Calculated properties

HfZrCoNi (Amm2) (+1% biaxial strain in the (001) plane) was studied in r2SCAN meta-GGA, where its density of states within about 0.2 eV of the Fermi level equals 0.792 states/eV per atom, its mean Fermi velocity equals 3.039 10⁵ m/s, its energy relative to the unstrained cell equals 1.201 meV/atom and its mean in-plane stress, positive in tension equals 1.139 GPa.
NbMnIrNi (Pmmm) was studied in r2SCAN meta-GGA, where its density of states within about 0.2 eV of the Fermi level equals 0.576 states/eV per atom, its mean Fermi velocity equals 3.892 10⁵ m/s, its spin polarisation near the Fermi level equals -72.37 % and its largest spin moment on one atom equals 3.280 μB.